Relaxed structures from a DFT study of B on Ge's site at the 90° Shockley partial in Ge (Fd-3m)

They can include metastable forms and reference structures, such as a clean host or a free molecule. Learned potentials proposed many of the starting structures, and made any amorphous part.

The defect in the dipole's cell (BGe575, charge -1), relaxed in r2SCAN:
576
Lattice="19.6666 -19.7399 -0.006 21.9507 19.7399 -0.0039 0 0 16.0607" pbc="T T T"
Ge 24.104 -13.556 0.039
Ge 19.495 -12.735 0.038
Ge 26.371 -12.685 0.027
Ge 12.455 -10.286 0.036
Ge 19.464 -10.272 -0.007
Ge 14.794 -9.449 0
Ge 32.074 6.04 0.05
Ge 27.417 9.436 0.004
Ge 29.753 10.281 0.036
Ge 15.829 12.709 0.035
Ge 22.709 12.745 0.039
Ge 18.099 13.572 0.042
Ge 25.022 13.564 0.049
Ge 21.935 -16.855 0.102
Ge 17.284 -16.019 0.095
Ge 17.183 -13.558 0.05
Ge 7.799 -6.952 0.058
Ge 10.131 -6.045 0.051
Ge 10.12 -3.52 0.072
Ge 33.138 -2.964 0.124
Ge 5.274 -2.87 0.116
Ge 36.928 2.878 0.112
Ge 9.039 3.029 0.115
Ge 32.085 3.519 0.072
Ge 4.538 3.73 0.101
Ge 34.405 6.949 0.052
Ge 17.995 16.025 0.101
Ge 24.917 16.026 0.095
Ge 20.267 16.866 0.105
Ge 39.625 -0.411 0.195
Ge 2.582 0.423 0.204
Ge 4.938 -0.409 0.269
Ge 37.273 0.42 0.265
Ge 9.487 0.651 0.548
Ge 32.603 -0.599 0.608
Ge 11.865 0.668 1.49
Ge 30.187 -0.539 1.764
Ge 16.455 -0.412 1.761
Ge 23.46 -0.403 1.841
Ge 18.819 0.415 1.824
Ge 25.841 0.41 1.803
Ge 29.774 -10.22 1.934
Ge 32.081 -7.077 1.929
Ge 25.231 -6.982 1.939
Ge 20.671 -6.156 1.942
Ge 27.527 -6.174 1.916
Ge 20.79 -3.694 1.9
Ge 27.593 -3.736 1.887
Ge 13.732 -3.63 1.898
Ge 29.888 -2.977 1.883
Ge 16.136 -2.862 1.89
Ge 23.126 -2.849 1.891
Ge 19.104 2.868 1.886
Ge 26.081 2.863 1.878
Ge 12.308 3.051 1.862
Ge 28.489 3.577 1.922
Ge 21.438 3.708 1.898
Ge 14.621 3.758 1.875
Ge 14.677 6.199 1.917
Ge 21.544 6.17 1.94
Ge 16.979 7.002 1.94
Ge 10.12 7.105 1.935
Ge 12.429 10.247 1.938
Ge 22.954 -12.728 2.04
Ge 15.971 -10.272 2.012
Ge 22.918 -10.272 1.993
Ge 18.301 -9.451 1.996
Ge 11.285 -9.431 2.045
Ge 25.207 -9.427 1.98
Ge 18.34 -6.985 1.952
Ge 11.303 -6.918 2.046
Ge 34.35 -6.226 2.038
Ge 13.662 -6.117 1.959
Ge 28.553 6.074 1.973
Ge 7.849 6.259 2.046
Ge 30.901 6.901 2.048
Ge 23.876 6.993 1.951
Ge 16.997 9.448 1.983
Ge 30.918 9.415 2.044
Ge 23.907 9.459 1.996
Ge 19.289 10.287 1.995
Ge 26.239 10.272 2.01
Ge 19.249 12.743 2.043
Ge 18.477 -16.848 2.111
Ge 20.768 -16.018 2.101
Ge 13.667 -13.591 2.069
Ge 20.662 -13.56 2.052
Ge 15.992 -12.745 2.052
Ge 6.586 -6.149 2.07
Ge 34.278 -3.792 2.105
Ge 6.505 -3.673 2.11
Ge 36.51 -2.882 2.111
Ge 8.825 -2.769 2.12
Ge 33.376 2.771 2.127
Ge 5.687 2.896 2.12
Ge 35.692 3.676 2.105
Ge 7.909 3.827 2.111
Ge 26.212 12.747 2.05
Ge 21.543 13.571 2.053
Ge 21.433 16.029 2.103
Ge 23.726 16.857 2.112
Ge 1.467 -0.418 2.206
Ge 40.735 0.428 2.2
Ge 36.159 -0.43 2.291
Ge 6.048 0.444 2.301
Ge 8.43 -0.325 2.485
Ge 33.786 0.333 2.484
Ge 12.932 -0.31 3.573
B 29.268 0.315 3.621
Ge 27.17 -0.32 3.731
Ge 15.333 0.427 3.744
Ge 19.943 -0.416 3.836
Ge 22.3 0.426 3.835
Ge 28.628 -9.439 3.944
Ge 28.629 -7.021 3.925
Ge 30.941 -6.313 3.927
Ge 24.135 -6.115 3.94
Ge 30.936 -3.914 3.89
Ge 17.287 -3.698 3.904
Ge 24.269 -3.646 3.896
Ge 19.649 -2.871 3.9
Ge 12.56 -2.761 3.896
Ge 26.59 -2.77 3.87
Ge 29.578 2.457 3.856
Ge 15.672 2.874 3.874
Ge 22.576 2.882 3.899
Ge 17.991 3.699 3.897
Ge 24.939 3.697 3.9
Ge 11.258 3.935 3.895
Ge 18.092 6.159 3.942
Ge 11.261 6.337 3.93
Ge 13.576 7.042 3.929
Ge 13.575 9.463 3.948
Ge 26.37 -12.687 4.042
Ge 19.468 -10.268 4.008
Ge 26.339 -10.252 3.991
Ge 14.785 -9.459 4.014
Ge 21.78 -9.433 3.995
Ge 14.823 -6.971 3.971
Ge 21.822 -6.968 3.953
Ge 17.178 -6.166 3.953
Ge 25.031 6.164 3.951
Ge 20.403 6.995 3.952
Ge 27.387 6.957 3.967
Ge 27.415 9.444 4.012
Ge 20.432 9.456 3.997
Ge 15.865 10.274 3.994
Ge 22.745 10.282 4.008
Ge 29.752 10.283 4.048
Ge 15.829 12.71 4.044
Ge 21.935 -16.855 4.117
Ge 17.285 -16.02 4.11
Ge 17.184 -13.557 4.065
Ge 24.104 -13.557 4.054
Ge 19.497 -12.732 4.053
Ge 12.445 -10.305 4.05
Ge 7.798 -6.951 4.072
Ge 10.13 -6.044 4.066
Ge 10.12 -3.52 4.087
Ge 33.149 -2.997 4.126
Ge 5.273 -2.871 4.131
Ge 36.929 2.877 4.125
Ge 9.039 3.029 4.13
Ge 32.005 3.432 4.075
Ge 4.538 3.729 4.116
Ge 32.051 5.981 4.06
Ge 34.384 6.921 4.065
Ge 22.709 12.745 4.054
Ge 18.099 13.572 4.057
Ge 25.022 13.564 4.064
Ge 17.995 16.025 4.112
Ge 24.917 16.026 4.111
Ge 20.266 16.866 4.119
Ge 39.618 -0.412 4.214
Ge 2.582 0.423 4.22
Ge 4.938 -0.409 4.285
Ge 37.261 0.416 4.281
Ge 32.668 -0.615 4.533
Ge 9.487 0.651 4.564
Ge 30.22 -0.555 5.273
Ge 11.864 0.668 5.505
Ge 25.836 0.411 5.719
Ge 29.89 -2.955 5.839
Ge 16.455 -0.412 5.776
Ge 23.454 -0.4 5.818
Ge 18.819 0.415 5.837
Ge 28.501 3.567 5.85
Ge 29.774 -10.221 5.949
Ge 32.083 -7.082 5.943
Ge 27.532 -6.169 5.926
Ge 20.789 -3.694 5.909
Ge 27.599 -3.729 5.873
Ge 13.732 -3.63 5.912
Ge 16.136 -2.862 5.904
Ge 23.124 -2.848 5.893
Ge 19.104 2.869 5.901
Ge 26.088 2.86 5.904
Ge 12.308 3.051 5.877
Ge 21.439 3.708 5.91
Ge 14.621 3.759 5.89
Ge 28.553 6.067 5.948
Ge 14.677 6.199 5.932
Ge 15.969 -10.275 6.025
Ge 22.919 -10.271 6.007
Ge 18.299 -9.453 6.01
Ge 25.209 -9.425 5.993
Ge 18.339 -6.986 5.965
Ge 25.234 -6.978 5.95
Ge 20.67 -6.156 5.953
Ge 13.662 -6.117 5.973
Ge 21.544 6.17 5.955
Ge 30.9 6.898 6.048
Ge 16.978 7.003 5.955
Ge 23.876 6.993 5.963
Ge 10.119 7.104 5.95
Ge 16.996 9.449 5.997
Ge 23.907 9.459 6.01
Ge 12.43 10.244 5.955
Ge 19.289 10.288 6.01
Ge 26.238 10.272 6.023
Ge 18.478 -16.847 6.126
Ge 20.769 -16.017 6.116
Ge 13.663 -13.596 6.081
Ge 20.662 -13.56 6.067
Ge 15.988 -12.749 6.065
Ge 22.955 -12.727 6.055
Ge 11.284 -9.432 6.057
Ge 11.303 -6.919 6.059
Ge 34.353 -6.235 6.053
Ge 6.586 -6.149 6.085
Ge 34.288 -3.802 6.114
Ge 6.505 -3.673 6.125
Ge 36.514 -2.884 6.126
Ge 8.825 -2.769 6.135
Ge 33.363 2.762 6.114
Ge 5.687 2.896 6.135
Ge 35.684 3.669 6.114
Ge 7.909 3.826 6.126
Ge 7.849 6.258 6.061
Ge 30.918 9.413 6.053
Ge 19.248 12.744 6.058
Ge 26.211 12.747 6.065
Ge 21.542 13.571 6.068
Ge 21.432 16.028 6.118
Ge 23.725 16.856 6.127
Ge 1.467 -0.419 6.221
Ge 40.735 0.428 6.214
Ge 36.131 -0.435 6.306
Ge 6.048 0.444 6.316
Ge 8.43 -0.325 6.501
Ge 33.741 0.322 6.486
Ge 29.295 0.311 7.517
Ge 12.932 -0.31 7.588
Ge 26.895 -0.404 7.744
Ge 19.951 -0.416 7.845
Ge 15.332 0.428 7.758
Ge 22.314 0.426 7.835
Ge 28.631 -7.013 7.937
Ge 30.939 -6.286 7.926
Ge 30.937 -3.875 7.874
Ge 17.29 -3.695 7.917
Ge 24.23 -3.679 7.907
Ge 19.652 -2.869 7.912
Ge 26.549 -2.852 7.876
Ge 12.561 -2.761 7.911
Ge 29.64 2.756 7.894
Ge 15.672 2.875 7.889
Ge 22.573 2.882 7.913
Ge 17.991 3.7 7.912
Ge 24.932 3.701 7.91
Ge 11.258 3.934 7.91
Ge 11.261 6.337 7.946
Ge 13.576 7.041 7.945
Ge 19.463 -10.273 8.022
Ge 26.341 -10.249 8.005
Ge 14.793 -9.45 8.028
Ge 21.774 -9.442 8.009
Ge 28.63 -9.433 7.958
Ge 14.827 -6.964 7.985
Ge 21.809 -6.981 7.966
Ge 17.181 -6.162 7.967
Ge 24.119 -6.139 7.953
Ge 18.091 6.16 7.957
Ge 25.032 6.166 7.964
Ge 27.393 6.943 7.965
Ge 20.403 6.996 7.967
Ge 27.417 9.435 8.019
Ge 13.576 9.46 7.964
Ge 20.432 9.457 8.012
Ge 15.866 10.272 8.011
Ge 22.744 10.283 8.023
Ge 21.935 -16.855 8.132
Ge 17.281 -16.022 8.123
Ge 17.181 -13.56 8.079
Ge 24.105 -13.556 8.069
Ge 19.493 -12.736 8.067
Ge 26.371 -12.684 8.057
Ge 12.454 -10.287 8.065
Ge 7.799 -6.953 8.085
Ge 10.13 -6.045 8.079
Ge 10.12 -3.521 8.102
Ge 33.167 -3.01 8.141
Ge 5.272 -2.871 8.147
Ge 36.924 2.876 8.135
Ge 9.04 3.029 8.146
Ge 32.08 3.515 8.089
Ge 4.538 3.73 8.132
Ge 32.072 6.037 8.073
Ge 34.403 6.947 8.079
Ge 29.753 10.28 8.059
Ge 15.83 12.707 8.061
Ge 22.708 12.745 8.07
Ge 18.099 13.572 8.073
Ge 25.021 13.564 8.079
Ge 17.995 16.025 8.13
Ge 24.916 16.026 8.126
Ge 20.266 16.866 8.135
Ge 39.612 -0.412 8.224
Ge 2.581 0.422 8.235
Ge 4.937 -0.41 8.3
Ge 37.252 0.416 8.289
Ge 32.717 -0.636 8.583
Ge 9.488 0.65 8.579
Ge 30.335 -0.648 9.489
Ge 11.866 0.668 9.521
Ge 16.458 -0.412 9.789
Ge 18.823 0.415 9.848
Ge 25.774 0.422 9.781
Ge 32.077 -7.067 9.95
Ge 27.53 -6.176 9.942
Ge 20.783 -3.696 9.926
Ge 27.589 -3.737 9.896
Ge 13.733 -3.628 9.927
Ge 29.9 -3.027 9.88
Ge 16.138 -2.861 9.919
Ge 23.116 -2.854 9.912
Ge 23.413 -0.402 9.85
Ge 19.104 2.868 9.916
Ge 26.08 2.872 9.914
Ge 12.308 3.051 9.893
Ge 28.484 3.632 9.914
Ge 21.437 3.707 9.925
Ge 14.621 3.759 9.906
Ge 14.677 6.2 9.949
Ge 15.971 -10.272 10.041
Ge 22.917 -10.273 10.022
Ge 29.774 -10.218 9.963
Ge 18.3 -9.452 10.025
Ge 25.208 -9.428 10.009
Ge 18.337 -6.986 9.981
Ge 25.23 -6.983 9.966
Ge 20.667 -6.158 9.969
Ge 13.664 -6.114 9.988
Ge 28.545 6.115 9.983
Ge 21.545 6.17 9.969
Ge 16.978 7.003 9.972
Ge 23.877 6.994 9.977
Ge 10.12 7.106 9.965
Ge 16.996 9.45 10.015
Ge 23.907 9.46 10.024
Ge 12.427 10.254 9.965
Ge 19.289 10.288 10.026
Ge 26.241 10.268 10.034
Ge 18.475 -16.848 10.14
Ge 20.767 -16.018 10.13
Ge 13.667 -13.588 10.097
Ge 20.66 -13.561 10.081
Ge 15.992 -12.746 10.081
Ge 22.954 -12.729 10.07
Ge 11.288 -9.425 10.073
Ge 11.304 -6.914 10.075
Ge 6.587 -6.15 10.099
Ge 34.354 -6.239 10.071
Ge 34.291 -3.809 10.138
Ge 6.506 -3.674 10.139
Ge 36.514 -2.881 10.144
Ge 8.825 -2.77 10.15
Ge 33.376 2.778 10.141
Ge 5.687 2.897 10.15
Ge 35.696 3.676 10.132
Ge 7.909 3.827 10.141
Ge 7.849 6.259 10.076
Ge 30.904 6.914 10.069
Ge 30.919 9.424 10.07
Ge 19.247 12.744 10.075
Ge 26.213 12.744 10.078
Ge 21.541 13.572 10.084
Ge 21.43 16.029 10.135
Ge 23.724 16.855 10.143
Ge 1.463 -0.419 10.236
Ge 40.727 0.426 10.228
Ge 36.151 -0.43 10.33
Ge 6.049 0.444 10.331
Ge 8.43 -0.326 10.515
Ge 33.771 0.338 10.523
Ge 12.937 -0.31 11.604
Ge 29.291 0.32 11.611
Ge 26.89 -0.412 11.768
Ge 15.339 0.426 11.775
Ge 30.945 -3.908 11.918
Ge 17.288 -3.696 11.934
Ge 24.224 -3.683 11.925
Ge 19.649 -2.871 11.93
Ge 26.543 -2.858 11.899
Ge 12.563 -2.761 11.927
Ge 19.937 -0.416 11.867
Ge 22.29 0.428 11.865
Ge 29.649 2.771 11.918
Ge 15.673 2.874 11.904
Ge 22.57 2.883 11.929
Ge 17.991 3.698 11.928
Ge 24.932 3.705 11.93
Ge 11.258 3.936 11.925
Ge 19.463 -10.273 12.038
Ge 26.339 -10.251 12.021
Ge 14.794 -9.448 12.044
Ge 21.774 -9.443 12.025
Ge 28.628 -9.436 11.974
Ge 14.827 -6.963 12.001
Ge 21.808 -6.982 11.982
Ge 28.629 -7.017 11.955
Ge 30.943 -6.31 11.955
Ge 17.181 -6.163 11.984
Ge 24.118 -6.142 11.969
Ge 18.093 6.158 11.973
Ge 25.031 6.171 11.982
Ge 11.261 6.338 11.961
Ge 13.574 7.049 11.96
Ge 20.405 6.994 11.983
Ge 27.386 6.967 11.997
Ge 13.571 9.472 11.979
Ge 20.433 9.456 12.027
Ge 27.414 9.451 12.042
Ge 15.864 10.276 12.029
Ge 22.746 10.282 12.038
Ge 21.934 -16.855 12.146
Ge 17.284 -16.021 12.14
Ge 17.182 -13.559 12.095
Ge 24.104 -13.556 12.084
Ge 19.494 -12.736 12.083
Ge 26.371 -12.686 12.072
Ge 12.455 -10.284 12.081
Ge 7.799 -6.949 12.102
Ge 10.132 -6.043 12.096
Ge 10.121 -3.519 12.117
Ge 32.088 3.525 12.114
Ge 4.537 3.73 12.146
Ge 32.075 6.046 12.092
Ge 34.407 6.951 12.096
Ge 29.754 10.286 12.078
Ge 15.826 12.711 12.085
Ge 22.709 12.744 12.084
Ge 18.096 13.574 12.09
Ge 25.024 13.559 12.094
Ge 24.918 16.023 12.141
Ge 33.164 -3.007 12.159
Ge 5.274 -2.872 12.161
Ge 39.615 -0.412 12.246
Ge 2.581 0.423 12.248
Ge 36.927 2.878 12.156
Ge 9.04 3.03 12.161
Ge 17.991 16.027 12.15
Ge 20.264 16.867 12.153
Ge 4.938 -0.41 12.314
Ge 37.256 0.417 12.318
Ge 32.718 -0.632 12.613
Ge 9.489 0.651 12.593
Ge 11.866 0.668 13.535
Ge 30.345 -0.648 13.573
Ge 16.46 -0.412 13.81
Ge 25.773 0.422 13.804
Ge 20.783 -3.696 13.943
Ge 27.585 -3.738 13.92
Ge 13.734 -3.628 13.943
Ge 29.896 -3.03 13.905
Ge 16.139 -2.861 13.937
Ge 23.117 -2.854 13.932
Ge 23.413 -0.402 13.867
Ge 18.826 0.414 13.875
Ge 19.104 2.868 13.932
Ge 26.078 2.871 13.931
Ge 12.308 3.051 13.907
Ge 28.483 3.63 13.938
Ge 21.437 3.707 13.943
Ge 14.621 3.76 13.92
Ge 22.917 -10.273 14.038
Ge 29.773 -10.218 13.98
Ge 18.3 -9.452 14.041
Ge 25.208 -9.429 14.025
Ge 32.075 -7.066 13.985
Ge 18.337 -6.986 13.997
Ge 25.229 -6.984 13.983
Ge 20.668 -6.158 13.986
Ge 27.528 -6.177 13.959
Ge 13.664 -6.114 14.005
Ge 28.546 6.114 14.002
Ge 14.677 6.201 13.961
Ge 21.545 6.17 13.986
Ge 16.979 7.002 13.985
Ge 23.877 6.995 13.996
Ge 10.119 7.107 13.981
Ge 16.997 9.448 14.029
Ge 23.907 9.46 14.041
Ge 12.427 10.255 13.989
Ge 19.289 10.287 14.04
Ge 20.768 -16.017 14.146
Ge 13.667 -13.589 14.115
Ge 20.661 -13.56 14.097
Ge 15.992 -12.746 14.097
Ge 22.954 -12.729 14.085
Ge 15.971 -10.272 14.057
Ge 11.288 -9.425 14.09
Ge 11.305 -6.914 14.091
Ge 34.348 -6.226 14.094
Ge 6.587 -6.15 14.116
Ge 35.694 3.675 14.149
Ge 7.849 6.26 14.092
Ge 30.905 6.915 14.089
Ge 30.919 9.425 14.088
Ge 26.241 10.268 14.06
Ge 19.248 12.743 14.089
Ge 26.213 12.745 14.098
Ge 21.543 13.571 14.099
Ge 21.433 16.028 14.15
Ge 18.477 -16.847 14.156
Ge 34.277 -3.791 14.168
Ge 6.506 -3.673 14.155
Ge 36.508 -2.878 14.164
Ge 8.825 -2.769 14.165
Ge 1.47 -0.419 14.25
Ge 40.739 0.429 14.243
Ge 33.376 2.771 14.164
Ge 5.686 2.897 14.165
Ge 7.909 3.827 14.156
Ge 23.726 16.855 14.156
Ge 6.048 0.444 14.345
Ge 36.14 -0.428 14.355
Ge 8.43 -0.325 14.53
Ge 33.748 0.329 14.576
Ge 12.933 -0.31 15.618
Ge 29.301 0.305 15.706
Ge 26.895 -0.405 15.789
Ge 15.333 0.428 15.789
Ge 24.231 -3.68 15.944
Ge 19.654 -2.87 15.949
Ge 26.549 -2.852 15.925
Ge 12.561 -2.761 15.942
Ge 19.955 -0.416 15.89
Ge 22.319 0.425 15.899
Ge 29.643 2.763 15.941
Ge 15.672 2.875 15.919
Ge 22.572 2.881 15.946
Ge 17.991 3.699 15.943
Ge 24.928 3.703 15.947
Ge 11.258 3.935 15.94
Ge 26.339 -10.25 16.038
Ge 21.774 -9.442 16.041
Ge 28.628 -9.435 15.99
Ge 14.827 -6.964 16.017
Ge 21.809 -6.981 15.998
Ge 28.627 -7.015 15.974
Ge 30.934 -6.287 15.982
Ge 17.182 -6.162 16
Ge 24.119 -6.139 15.986
Ge 30.928 -3.878 15.959
Ge 17.291 -3.695 15.951
Ge 18.092 6.158 15.987
Ge 25.032 6.167 15.998
Ge 11.261 6.337 15.976
Ge 27.393 6.944 16.027
Ge 13.576 7.042 15.974
Ge 20.403 6.995 15.998
Ge 13.575 9.462 15.994
Ge 20.432 9.457 16.042
Ge 15.866 10.273 16.042
Ge 22.745 10.282 16.054
